Simulation summary

formula; symmetry; case; method; remark; result
ScZr4In; Cmmm; -; HSE12s+SOC; -; density of states within about 0.2 eV of the Fermi level 0.685 states/eV per atom
Fe7Pt; I4/mmm; -; LDA; -; "density of states within about 0.2 eV of the Fermi level 1.103 states/eV per atom; spin polarisation near the Fermi level 4.26 %; largest spin moment on one atom 2.385 μB; magnetocrystalline anisotropy (positive for an easy axis) 0.061 meV/atom; magnetocrystalline anisotropy per volume (positive for an easy axis) 0.866 MJ/m³; orbital moment of the most magnetic element 0.040 μB"
Nb4MgC2As; P-6m2; -; PBEsol; -; density of states within about 0.2 eV of the Fermi level 0.374 states/eV per atom
Mo3CAs; Cmcm; (001) plane strained biaxially by +1%; PBEsol; -; "density of states within about 0.2 eV of the Fermi level 0.742 states/eV per atom; energy relative to the unstrained cell 3.152 meV/atom; mean in-plane stress, positive in tension 3.606 GPa"
Li; I4/mmm; -; rMS-RPBEl; -; "density of states within about 0.2 eV of the Fermi level 0.483 states/eV per atom; mean Fermi velocity 8.281 10⁵ m/s"
CeAu2Ga2; I4/mmm; -; WC; -; "density of states within about 0.2 eV of the Fermi level 1.573 states/eV per atom; spin polarisation near the Fermi level 60.31 %; largest spin moment on one atom 0.736 μB"
NbRu5C4; P4/mmm; -; TM; doubtful; density of states within about 0.2 eV of the Fermi level 0.639 states/eV per atom
Nb3Co2NiSi3; P3m1; -; SCAN; -; density of states within about 0.2 eV of the Fermi level 0.339 states/eV per atom